Computed values

Compound, System, Method, Remark, Thermodynamic charge-state transition energy (0/-1) measured from the valence band top of 4H-SiC [eV]
N substituting for C close to the interface of SiO₂ with the polar 4H-SiC surfaces, "in 4H-SiC, 3.9 Å from Si-face SiO₂/4H-SiC(0001) interface 1, site coordinated by 4 Si", HISS, one site in one model; a metastable level in HSE06; a charge may be bound only by the small cell; the same calculation in HSE06 missed its lab check, 3.49